Computed values

crystal; symmetry; case; functional; remark; result
SnRh₅; Cmmm, no. 65; -; HSE06 hybrid DFT; -; V/N 14 Å^3/atom
CoTe; P6₃/mmc, no. 194; -; SOGGA; -; calculated Eg 0.0 eV
MoZrCN; P31m, no. 157; -; PET-OMAD-S (machine-learned potential); -; "C44 137.7 GPa; Poisson's ratio from the Hill-averaged bulk and shear moduli 0.301; speed of sound (longitudinal, polycrystalline) 7.378 km/s; speed of sound (shear waves, polycrystal) 3.935 km/s; Debye temperature derived from elastic moduli 574.0 K"
Mo₂ZrSiC₄; P3m1, no. 156; -; DFT-LDA; doubtful: it includes the strain energy of another functional's geometry; formation energy 0.1 eV atom⁻¹
Ga2CS; I-42d; -2.4% biaxial strain in the (100) plane; HSEsol; -; calculated Eg (direct) 2.238 eV
LiAu₃Y₄; P4/mmm, no. 123; ε_biax = -2.4% in the (001) plane; DFT (PBEsol); -; V/N 22 Å^3/atom
YTeI; Pmmn, no. 59; -; rVV10; -; frequency of the lowest Γ-point optical mode (negative values denote imaginary frequencies) 40.33 cm⁻¹
HgAu₂GeTe₄; I-42m, no. 121; -; HISS; -; V/N 31 Å^3/atom